First-principles data

DFT-r2SCAN gives rhombohedral GaPt₆Ba₂As (R-3m, rhombohedral) a heat of formation of -0.78 eV per atom.
DFT-r2SCAN gives tetragonal ScY₁₅La₄ (P4/mmm, tetragonal) a dNN(Y–Sc) of 3.55 Å, a nearest-neighbour spacing d(Y–Y) of 3.55 Å and a dNN(La–Y) of 3.61 Å.